## ScInN2 [P4/mmm], +3.6% axial strain in the [110] direction
PET-OMat-S (machine-learned potential) results
total energy per atom referenced to zero strain: 10.43 meV/atom
applied uniaxial stress (σ > 0 for tension): 7.087 GPa

## rock-salt SnSb [Fm-3m], -1% uniaxial strain along [111]
MACE-MPA-0 (machine-learned potential) results
total energy per atom referenced to zero strain: 0.293 meV/atom
applied uniaxial stress (σ > 0 for tension): -0.315 GPa

## CuAu-ordered Ga2PAs [P-4m2], +0.5% axial strain in the [001] direction
GFN1-xTB (tight binding) results
total energy per atom referenced to zero strain: 0.113 meV/atom
applied uniaxial stress (σ > 0 for tension): 0.322 GPa

## InGa2AlO6 [Cm], +3% axial strain in the [010] direction
PBEsol results
total energy per atom referenced to zero strain: 7.296 meV/atom
applied uniaxial stress (σ > 0 for tension): 6.909 GPa

## GaAl4As5 [Imm2], +1% axial strain in the [001] direction
GFN1-xTB (tight binding) results
total energy per atom referenced to zero strain: 0.346 meV/atom
applied uniaxial stress (σ > 0 for tension): 0.508 GPa

## MnP-type PtGe [Pnma], +3.6% shear strain between [001] and [100]
PET-OMAD-S (machine-learned potential) results
total energy per atom referenced to zero strain: 4.959 meV/atom
shear stress: 2.769 GPa

## HfTiS4 [P-3m1], +2% biaxial strain in (0001), no Poisson relaxation
PET-OMat-S+D3(BJ) (machine-learned potential) results
total energy per atom referenced to zero strain: 7.997 meV/atom
⟨σ_∥⟩ (tension positive): 3.171 GPa

## 2H-WSe2, -3.6% axial strain in the [0001] direction
MACE-MPA-0+D3(BJ) (machine-learned potential) results
total energy per atom referenced to zero strain: 8.258 meV/atom
applied uniaxial stress (σ > 0 for tension): -3.771 GPa